the gas-phase dissociative electron attachment e⁻ + MeSH → CH3⁻ + SH (parent molecule: methanethiol) was studied in r2SCAN-D4//ωB97X-D3(BJ) (remark: not checked against measurements), where its thermodynamic energy threshold E_thr at 0 K equals 3.05 eV.
the gas-phase ion-pair formation e⁻ + CoCp(CO)2 → Co(CO)2⁺ + Cp⁻ + e⁻ was studied in CCSD(T)//ωB97X-D3(BJ) (remark: not checked against measurements; some of this molecule's thresholds have a large triples correction), where its thermodynamic energy threshold E_thr at 0 K equals 9.50 eV.
gas-phase Ni(CO)(OH₂)⁺ production via e⁻ + Ni(CO)₂(OH₂) → Ni(CO)(OH₂)⁺ + CO + 2e⁻ was studied in B2GP-PLYP-D3(BJ)//ωB97X-D3(BJ) (remark: not checked against measurements; the double hybrid and the other functionals disagree), where its thermodynamic energy threshold E_thr at 0 K equals 9.52 eV.
the gas-phase dissociative electron attachment e⁻ + AlH(NH2) → Al(NH2) + H⁻ was studied in CCSD(T)//ωB97X-D3(BJ) (remark: not checked against measurements), where its thermodynamic energy threshold E_thr at 0 K equals 1.02 eV.
Within B2GP-PLYP-D3(BJ)//ωB97X-D3(BJ), the gas-phase dissociative ionization e⁻ + TaO(NH2)3 → Ta(NH2)3⁺ + O + 2 e⁻ (remark: not checked against measurements) is found to have a thermodynamic energy threshold E_thr at 0 K of 14.10 eV.
Within ωB97M-V//ωB97X-D3(BJ), dissociative electron ionisation of an isolated BeI₂ molecule into BeI⁺, atomic iodine and 2 outgoing electrons (remark: not checked against measurements) is found to have a thermodynamic energy threshold E_thr at 0 K of 12.13 eV.
Within B2GP-PLYP-D3(BJ)//ωB97X-D3(BJ), the gas-phase ion-pair formation e⁻ + ZrCl2(NEt2) → ZrCl2⁻ + NEt2⁺ (rearranged) + e⁻ (remark: not checked against measurements) is found to have a thermodynamic energy threshold E_thr at 0 K of 7.83 eV.
Within r2SCAN-D4//ωB97X-D3(BJ), the process FeS₂(g) + e⁻ → FeS(g) + S⁺(g) + 2e⁻ (remark: not checked against measurements; a ground state's spin is unsure) is found to have a thermodynamic energy threshold E_thr at 0 K of 13.36 eV.